Relaxed structures from a DFT study of the etch step (*N)2(*NH)SiH + HF(g) → (*N)2SiHF···*NH2 (HF adding across the Si-N back bond (to *NH)) on β-Si3N4(0001) with 6.0 NH2 and 6.0 NH per nm²

They can include metastable forms, forms that only their symmetry keeps from distorting, and reference structures, such as a clean host or a free molecule. Many lattices were held, and may come from another functional. Learned potentials proposed many of the starting structures, and made any amorphous part.

A slab (1 F, 45 H, 68 N and 45 Si atoms), relaxed in r2SCAN+rVV10 with the first 60 atoms held:
159
Lattice="13.1581 0 0 -6.5791 11.3953 0 0 0 25" pbc="T T F"
H 10.907 0.976 6
H 6.859 1.361 6
H 1.971 1.461 6
H 4.328 4.775 6
H 0.28 5.159 6
H 8.55 5.26 6
H -2.251 8.573 6
H 6.859 8.958 6
H 1.971 9.058 6
H 4.546 1.866 6.36
H -0.657 2.727 6.36
H 9.269 3.005 6.359
H -2.033 5.664 6.36
H 5.922 6.525 6.36
H 2.689 6.803 6.359
H 4.546 9.463 6.36
H -0.657 10.323 6.36
H -3.89 10.602 6.359
N 8.772 0 7.197
Si 10.487 0.212 7.197
Si 7.731 1.379 7.197
Si 1.52 2.207 7.197
N -0.203 2.392 7.197
N 4.609 2.426 7.197
N 8.752 2.779 7.197
N 2.193 3.798 7.197
Si 3.908 4.011 7.197
Si 1.152 5.177 7.197
Si 8.099 6.006 7.197
N -1.97 6.225 7.197
N 6.376 6.191 7.197
N 2.173 6.577 7.197
N -4.386 7.597 7.197
Si -2.672 7.809 7.197
Si 7.731 8.975 7.197
Si 1.52 9.804 7.197
N -0.203 9.989 7.197
N 4.609 10.023 7.197
N -4.406 10.375 7.197
N 4.386 0 8.649
N 10.985 1.02 8.649
N 1.97 1.372 8.649
N 6.783 1.406 8.649
Si 5.059 1.591 8.649
Si -1.152 2.42 8.649
Si 9.251 3.586 8.649
N -2.193 3.799 8.649
N 4.406 4.818 8.649
N 0.203 5.205 8.649
N 8.549 5.171 8.649
Si -1.52 5.389 8.649
Si 5.427 6.218 8.649
Si 2.672 7.384 8.649
N 4.386 7.597 8.649
N -2.173 8.617 8.649
N 1.97 8.969 8.649
N 6.782 9.003 8.649
Si 5.059 9.188 8.649
Si -1.152 10.017 8.649
Si -3.908 11.183 8.649
N 8.774 0.002 10.136
Si 10.497 0.199 10.104
Si 7.741 1.391 10.096
Si 1.508 2.216 10.09
N -0.218 2.39 10.096
N 4.62 2.416 10.094
N 8.761 2.793 10.097
N 2.195 3.805 10.123
Si 3.915 4.002 10.103
Si 1.16 5.193 10.101
Si 8.084 6.006 10.1
N -1.96 6.212 10.094
N 6.358 6.185 10.096
N 2.181 6.595 10.097
N 8.769 7.593 10.119
Si -2.669 7.798 10.104
Si 7.737 8.982 10.101
Si 1.508 9.804 10.103
N -0.216 9.989 10.095
N 4.619 10.009 10.096
N -4.399 10.384 10.096
N 1.973 1.388 11.525
Si 5.065 1.579 11.549
Si -3.913 11.202 11.549
N 10.991 1 11.562
N 6.791 1.419 11.553
Si -1.156 2.404 11.563
Si 9.253 3.61 11.555
N 4.416 4.792 11.563
N 0.22 5.214 11.554
N 8.534 5.177 11.554
Si -1.5 5.388 11.555
Si 5.421 6.202 11.562
Si 2.67 7.403 11.559
N -2.184 8.602 11.556
N 1.962 8.981 11.559
N 6.798 9.013 11.555
Si 5.081 9.181 11.558
Si -1.172 9.997 11.55
N -2.195 11.392 11.627
N -2.185 3.796 11.652
N 4.39 7.593 11.651
N 4.557 2.437 12.942
N 8.76 2.726 12.937
N 6.429 6.213 12.943
N -2.002 6.254 12.932
N 2.173 6.524 12.94
N -0.155 10.018 12.919
N 4.562 10.045 12.94
N -4.439 10.367 12.943
Si 10.482 0.221 13.025
Si 7.746 1.358 12.98
Si 1.552 2.2 12.991
N -0.148 2.405 12.951
Si 3.897 4.018 13.027
Si 1.145 5.159 13.02
Si 8.13 6.026 13.016
Si -2.675 7.82 13.041
Si 7.726 8.979 13.025
Si 1.528 9.8 13.025
N -4.386 7.619 13.144
N 2.195 3.795 13.175
N 2.189 11.393 13.197
H 9.528 2.664 13.609
H -0.465 3.115 13.615
H -2.404 5.626 13.628
H 2.93 6.477 13.623
H 6.098 6.906 13.617
H 4.166 9.409 13.633
H 4.264 1.797 13.678
H -0.651 10.364 13.735
H -3.952 10.661 13.782
H 1.999 1.393 14.15
N 10.909 1.131 14.431
N 4.347 4.909 14.432
N 0.146 5.07 14.423
N 8.716 5.215 14.417
N 6.738 8.889 14.437
N 2.07 8.972 14.437
H 11.888 1.36 14.543
N 6.76 1.479 14.467
H 6.313 2.395 14.492
H 5.315 5.173 14.549
N -2.135 8.463 14.537
H 8.439 4.264 14.606
H -0.533 5.801 14.588
H 1.78 8.011 14.557
H -1.126 8.485 14.631
H 6.099 9.654 14.606
H 5.666 0.658 14.754
H -2.487 9.35 14.876
F 4.792 0.098 14.972
H 10.517 0.773 15.292
H 7.389 1.414 15.266
H 3.922 4.606 15.297
H 0.625 4.805 15.273
H 8.803 5.774 15.254
H 7.247 8.645 15.277
H 2.001 9.495 15.3
